Within LDA, Cu3AgPb2Te6 in P1 (uniaxially strained by +3% along [001], zero transverse strain) is found to have a density of states within about 0.4 eV of the Fermi level of 0.567 states/eV per atom.